HSE06 ΔSCF on r2SCAN geometries predicts that a metal with a share of the trapped electrons at an O vacancy (charge 0) in In-Ga-Zn oxide (amorphous, 4:1:1 metal atomic ratio) (remark: not checked against measurements; a learned potential made the glass; some sites aren't minima in HSE06) has a Ga 2p BE shift vs. the defect-free film's Ga mean (average of 5 Ga sites) of -0.25 eV, a minimum Ga 2p core-level shift (CLS) across 5 Ga sites, referenced to the mean Ga binding energy in the defect-free film of -0.36 eV, a highest Ga 2p core-level shift among 5 Ga sites, relative to the mean Ga 2p binding energy of the defect-free film of -0.10 eV and a Ga 2p binding energy shift scatter (1σ, 5 sites where the selected atom is Ga) of 0.11 eV.
LAK ΔSCF on r2SCAN geometries predicts that a Ga atom (with a share of the trapped electrons; neighbours O at 1.82, 1.84 and 1.86 Å; nearest metal Ga at 2.37 Å; 1.73 Å from the defect) at an O vacancy (charge 0; the missing O was bonded to 3 Ga; nearest metals Ga at 1.7 Å, Ga at 1.9 Å, Ga at 2.4 Å, Ga at 2.8 Å and Zn at 3.3 Å) in InGaZnO4 (amorphous, quench rate = 3 K/ps) (remark: not checked against measurements; a learned potential made the glass) has a Ga 2p chemical shift in binding energy, referenced to the average of all Ga sites in the defect-free film of -0.61 eV.
r2SCAN ΔSCF on HSE06 geometries predicts that a Ga atom (bonded to 3 N at 1.89 to 2.00 Å and 1 O at 2.01 Å; 2.2 Å from the defect's centre; 0.4 Å into the GaN from the interface at the N face (000-1) of GaN) at interstitial H (charge +1; 2.5 Å into the GaN from the interface at the N face (000-1) of GaN) in a stack of SiO2 on the polar faces of GaN (remark: atoms' shifts narrowly missed their lab check; one small model of the interface) has a Ga 2p CLS vs. the mean BE in the defect-free GaN interior of 1.44 eV.
HSE06 ΔSCF on r2SCAN geometries predicts that a Ga atom (neighbours O at 1.86, 1.89, 1.95 and 2.11 Å; H at 1.70 Å; nearest metal Zn at 2.87 Å; 1.7 Å from the defect) at an O vacancy holding one H (charge -1; as H on metal; the missing O was bonded to 3 Ga and 1 Zn; nearest metals Ga at 2.0 Å, Ga at 2.2 Å, Ga at 2.4 Å, Zn at 2.4 Å and Ga at 3.0 Å) in In-Ga-Zn oxide (amorphous, 1:3:2 metal atomic ratio) (remark: not checked against measurements; a learned potential made the glass; it may ionize in a larger cell; metals trap two of the electrons, and in HSE06 such forms are almost never as stable as charge +1; includes a lasting rearrangement of the glass; without the cell's charged background, about 0.2 eV higher per unit of positive charge) has a Ga 2p chemical shift in binding energy, referenced to the average of all Ga sites in the defect-free film of -0.13 eV.
PBEsol ΔSCF on HSE06 geometries gives a Ga atom (bonded to 4 N at 1.95 to 1.97 Å; 1.6 Å into the Al0.25Ga0.75N from the interface at the N face (000-1) of Al0.25Ga0.75N) in a stack of Al2O3 on Al0.25Ga0.75N(0001) (remark: atoms' shifts narrowly missed their lab check; one small model of the interface; the glass has partly ordered) a Ga 2p XPS peak shift toward higher binding energy from the average position inside the Al0.25Ga0.75N of 0.07 eV, an initial-state ΔBE(Ga 2p) vs. mean line in the Al0.25Ga0.75N interior of 0.02 eV and a final-state (relaxation) component of the Ga 2p chemical shift referenced to the mean peak position inside the Al0.25Ga0.75N of 0.05 eV.
HSE06 ΔSCF on r2SCAN geometries gives titanium substituting for gallium in monoclinic gallium oxide (charge +1, on the Ga site with 6 O at 1.94 to 2.08 Å, atom: Ga with 4 O at 1.82 to 1.87 Å, 3.3 Å from the defect) (remark: such values missed their lab check, which had only other elements) a Ga 2p core-level shift relative to the same site in the perfect crystal of 0.50 eV and a Ga 2p BE shift referenced to the mean over Ga sites in the pristine host of 0.54 eV.
HSE06 ΔSCF on r2SCAN geometries predicts that a metal with a share of the trapped electrons at interstitial H (charge -1; with two electrons trapped on metals) in In-Ga-Zn oxide (amorphous, 1:3:6 metal atomic ratio) (remark: not checked against measurements; a learned potential made the glass; without the cell's charged background, about 0.2 eV higher per unit of positive charge; some sites include a lasting rearrangement of the glass; most sites are probably less stable than at charge +1) has a Ga 2p BE shift vs. the defect-free film's Ga mean (average of 5 Ga sites) of -0.43 eV, a minimum Ga 2p core-level shift (CLS) across 5 Ga sites, referenced to the mean Ga binding energy in the defect-free film of -0.54 eV and a highest Ga 2p core-level shift among 5 Ga sites, relative to the mean Ga 2p binding energy of the defect-free film of -0.33 eV.
r2SCAN ΔSCF gives phosphorus substituting for nitrogen complexed with phosphorus substituting for nitrogen in wurtzite gallium nitride (space group P63mc) (charge 0, atom: Ga with 2 N at 1.91 to 1.92 Å and 2 P at 2.20 Å, 2.2 Å from the defect) (remark: such values missed their lab check, which had only other elements) a Ga 2p core-level shift relative to the perfect crystal of -0.30 eV, an initial-state contribution to the Ga 2p core-level shift relative to the perfect crystal of 0.16 eV and a screening contribution to the Ga 2p binding-energy shift with respect to the pristine crystal of -0.46 eV.
HSE06 ΔSCF on r2SCAN geometries predicts that a Ga atom (neighbours O at 1.82, 1.83 and 1.85 Å; H at 1.63 Å; nearest metal Ga at 3.23 Å; 1.63 Å from the defect) at an O vacancy holding one H (charge +1; as H on metal; the missing O was bonded to 3 In and 1 Ga; nearest metals Ga at 1.7 Å, In at 2.2 Å, In at 2.5 Å, Ga at 3.3 Å and In at 3.4 Å) in amorphous In-Ga oxide (In:Ga = 3:1) (remark: not checked against measurements; a learned potential made the glass; without the cell's charged background, about 0.2 eV higher per unit of positive charge) has a Ga 2p chemical shift in binding energy, referenced to the average of all Ga sites in the defect-free film of 0.39 eV.
r2SCAN ΔSCF gives a Ga atom (neighbours O at 1.86, 1.86, 1.87 and 1.98 Å; H at 1.81 Å; nearest metal In at 2.97 Å; 1.81 Å from the defect) at interstitial H (charge -1; as H on metal; nearest metals Ga at 1.8 Å, In at 1.9 Å, In at 2.7 Å, Ga at 2.9 Å and Ga at 3.4 Å) in amorphous In-Ga mixed oxide with a molar In-to-Ga ratio of 1:2 (remark: not checked against measurements; a learned potential made the glass; usually not the lowest form at this charge; without the cell's charged background, about 0.2 eV higher per unit of positive charge) a Ga 2p chemical shift in binding energy, referenced to the average of all Ga sites in the defect-free film of -0.59 eV.
r2SCAN ΔSCF predicts that gallium substituting for tin complexed with fluorine substituting for oxygen in tetragonal rutile tin dioxide (charge 0, atom: Ga with 5 O at 1.91 to 2.00 Å and 1 F at 2.29 Å, part of the defect) (remark: such values missed their lab check, which had only other elements) has a Ga 2p core-level binding energy shift relative to substitutional Ga on the Sn site in charge state -1 of 0.71 eV, an initial-state Ga 2p binding-energy shift with respect to the Ga_Sn defect with charge -1 of 0.71 eV and a final-state contribution to the Ga 2p core-level shift relative to Ga on the Sn site in charge state -1 of 0.00 eV.
r2SCAN ΔSCF predicts that a Ga atom (with a share of the trapped electrons; neighbours O at 1.88, 1.92 and 1.99 Å; nearest metal Zn at 2.55 Å; 1.58 Å from the defect) at an O vacancy holding one H (charge -1; as H on metal; the missing O was bonded to 1 Ga and 2 Zn; nearest metals Zn at 1.6 Å, Ga at 1.6 Å, Zn at 2.2 Å, Zn at 2.6 Å and In at 3.3 Å) in In-Ga-Zn oxide (amorphous, 2:1:1 metal atomic ratio) (remark: not checked against measurements; a learned potential made the glass; the structure isn't a minimum in HSE06; it may ionize in a larger cell; metals trap two of the electrons, and in HSE06 such forms are almost never as stable as charge +1; without the cell's charged background, about 0.2 eV higher per unit of positive charge) has a Ga 2p chemical shift in binding energy, referenced to the average of all Ga sites in the defect-free film of -0.71 eV.
PBEsol ΔSCF on HSE06 geometries gives a Ga atom (bonded to 1 H at 1.57 Å, 1 O at 1.86 Å and 2 As at 2.48 to 2.59 Å; 0.5 Å into the In0.5Ga0.5As from the interface) in a stack of overlayer of Al2O3 on (001)-oriented In0.5Ga0.5As terminated by cations (remark: atoms' shifts narrowly missed their lab check; one small model of the interface; the alloy is an ordered stand-in) a Ga 2p XPS peak shift toward higher binding energy from the average position inside the In0.5Ga0.5As of -0.41 eV, an initial-state ΔBE(Ga 2p) vs. mean line in the In0.5Ga0.5As interior of -0.87 eV and a final-state (relaxation) component of the Ga 2p chemical shift referenced to the mean peak position inside the In0.5Ga0.5As of 0.46 eV.
r2SCAN ΔSCF predicts that a Ga atom (neighbours O at 1.78, 1.81 and 1.89 Å; H at 1.66 Å; nearest metal Zn at 2.82 Å; 1.66 Å from the defect) at an O vacancy holding two H (charge 0; as two H on metals; the missing O was bonded to 2 Ga and 1 Zn; nearest metals Ga at 1.7 Å, Zn at 1.9 Å, Ga at 2.9 Å, Zn at 3.4 Å and Zn at 3.6 Å) in amorphous Ga-Zn mixed oxide with a molar Ga-to-Zn ratio of 1:5 (remark: not checked against measurements; a learned potential made the glass; includes a lasting rearrangement of the glass) has a Ga 2p chemical shift in binding energy, referenced to the average of all Ga sites in the defect-free film of -0.11 eV.
r2SCAN ΔSCF gives a Ga atom (neighbours O at 1.86, 1.90 and 1.98 Å; H at 1.55 Å; nearest metal Zn at 2.86 Å; 1.55 Å from the defect) at an O vacancy holding one H (charge -1; as H on metal; the missing O was bonded to 3 Ga; nearest metals In at 1.6 Å, Zn at 1.7 Å, In at 2.6 Å, Ga at 2.7 Å and Zn at 3.9 Å) in In-Ga-Zn oxide (amorphous, 1:2:1 metal atomic ratio) (remark: not checked against measurements; a learned potential made the glass; metals trap two of the electrons, and in HSE06 such forms are almost never as stable as charge +1; without the cell's charged background, about 0.2 eV higher per unit of positive charge) a Ga 2p chemical shift in binding energy, referenced to the average of all Ga sites in the defect-free film of -0.14 eV.
r2SCAN ΔSCF gives a Ga atom (neighbours O at 1.81, 1.84 and 1.92 Å; H at 1.57 Å; nearest metal Zn at 2.94 Å; 1.57 Å from the defect) at an O vacancy holding one H (charge -1; as H on metal; the missing O was bonded to 2 Ga and 1 Zn; nearest metals Ga at 1.4 Å, Zn at 1.5 Å, Ga at 2.1 Å, Zn at 3.1 Å and Ga at 3.3 Å) in amorphous Ga-Zn mixed oxide with a molar Ga-to-Zn ratio of 2:1 (remark: not checked against measurements; a learned potential made the glass; metals trap two of the electrons, and in HSE06 such forms are almost never as stable as charge +1; without the cell's charged background, about 0.2 eV higher per unit of positive charge) a Ga 2p chemical shift in binding energy, referenced to the average of all Ga sites in the defect-free film of -0.64 eV.